Calculated properties

With r²SCAN+rVV10, we obtain for tetragonal Ag$_{2}$Br$_{7}$Cs$_{2}$Tl (No. 139) a DOS(E$_{F}$) of 0.18 per eV per atom. With r²SCAN, we obtain for monoclinic Ag$_{3}$Mg$_{2}$Zn$_{2}$ (No. 12) a DOS(E$_{F}$) of 0.25 per eV per atom. Calculations on tetragonal HfNbNi$_{14}$ (No. 123) with r²SCAN yield a DOS(E$_{F}$) of 0.69 per eV per atom. With r²SCAN, we obtain for monoclinic Au$_{2}$Pd$_{2}$Zn (No. 12) a DOS(E$_{F}$) of 0.30 per eV per atom. With r²SCAN, we obtain for monoclinic Pd$_{5}$Te$_{2}$ (No. 15) a DOS(E$_{F}$) of 0.54 per eV per atom. With r²SCAN, we obtain for AgZnAl (Imm2) a DOS(E$_{F}$) of 0.20 per eV per atom. With r²SCAN, we obtain for Pd2Pt5Bi (Pbam) a DOS(E$_{F}$) of 0.88 per eV per atom. Calculations on monoclinic EuO$_{8}$P$_{2}$Rh (No. 12) with r²SCAN yield a DOS(E$_{F}$) of 0.55 per eV per atom. With r²SCAN+rVV10, we obtain for monoclinic La$_{4}$PtRhTe$_{2}$ (No. 10) a DOS(E$_{F}$) of 0.75 per eV per atom. Calculations on rhombohedral In$_{2}$Pd$_{3}$Se$_{2}$ (No. 166) with r²SCAN yield a DOS(E$_{F}$) of 0.41 per eV per atom. Calculations on monoclinic Cu$_{6}$MnZn$_{2}$ (No. 12) with r²SCAN yield a DOS(E$_{F}$) of 0.29 per eV per atom. With r²SCAN, we obtain for cubic NaO$_{4}$Pd$_{3}$ (No. 223) a DOS(E$_{F}$) of 0.31 per eV per atom. With r²SCAN, we obtain for tetragonal AlCu$_{3}$Ga$_{4}$La$_{2}$ (No. 115) a DOS(E$_{F}$) of 0.39 per eV per atom. With r²SCAN, we obtain for monoclinic CuNi$_{2}$Pt$_{8}$ (No. 12) a DOS(E$_{F}$) of 0.85 per eV per atom. Calculations on orthorhombic AgAl$_{4}$Au$_{5}$ (No. 71) with r²SCAN yield a DOS(E$_{F}$) of 0.28 per eV per atom. With r²SCAN, we obtain for orthorhombic Cu$_{2}$Mg$_{5}$Sr (No. 71) a DOS(E$_{F}$) of 0.51 per eV per atom.